r2SCAN meta-GGA predicts that InGa2Sn4 (space group Cmmm) has an elastic constant C44 of 8.9 GPa, an elastic constant C55 of 6.7 GPa and an elastic constant C66 of 8.7 GPa.
r2SCAN meta-GGA gives MoPt4V (space group Pmmm) an elastic constant C44 of 171 GPa, an elastic constant C55 of 88.9 GPa and an elastic constant C66 of 172 GPa.
r2SCAN meta-GGA gives Al2O9P2Rb2 (space group P-1) an elastic constant C24 of 10.5 GPa, an elastic constant C25 of -5.5 GPa, an elastic constant C26 of 15.5 GPa, an elastic constant C34 of -1.1 GPa, an elastic constant C35 of 1.2 GPa and an elastic constant C36 of -4.3 GPa.
r2SCAN+U gives BMgO5V2 (space group Pbam) an elastic constant C44 of 50.9 GPa, an elastic constant C55 of 76.0 GPa and an elastic constant C66 of 133 GPa.